Within HSEsol, magnesium ditelluride (Pnnm, No. 58) is found to have a high-frequency dielectric constant of 8.24, a minimum optical phonon frequency at q = 0 of 36 cm^-1 and a highest zone-centre phonon wavenumber with the longitudinal-optical (LO) correction of 269 cm^-1.